Computed values

SnGeSTe (R3m)
functional: MACE-MPA-0 (machine-learned potential)
bulk modulus B_0: 35 GPa

AgHgGa2O4 (P-6m2)
functional: SevenNet-l3i5 (machine-learned potential)
bulk modulus B_0: 116 GPa

MnVFeSi (I-4m2), 3/3 superlattice
functional: SevenNet-0 (machine-learned potential)
bulk modulus B_0: 184 GPa

NbNi3 (P6_3/mmc)
functional: SevenNet-l3i5 (machine-learned potential)
bulk modulus B_0: 205 GPa

Cs2NiRhS4 (P2/c), 2/2 superlattice
functional: PET-OMat-S (machine-learned potential)
bulk modulus B_0: 56 GPa

FeCo2Ni2Pt (Amm2), 1/1 superlattice
functional: EAM (force field)
bulk modulus B_0: 182 GPa

ScAu (Pmma)
functional: PBEsol
bulk modulus B_0: 115 GPa

Pt2Al (I4/mmm)
functional: r2SCAN
bulk modulus B_0: 219 GPa